| formula | space group | functional | result |
|---|---|---|---|
| Al6NbHf | P4/mmm | r2SCAN | unscreened plasma frequency 2.99 eV; r.m.s. Fermi speed 5.04 ×10⁵ m/s; λ × ρ0 29.9 ×10⁻¹⁶ Ω m²; ħω_p,min 2.56 eV; maximum plasma energy ħω_p 3.18 eV; product of bulk resistivity and mean free path (ρ0λ) along the optimal axis 27.1 ×10⁻¹⁶ Ω m² |
| SnZn3Na2As4 | Cm | r2SCAN | total DOS at the Fermi energy calculated with SOC 0.007 per eV per atom |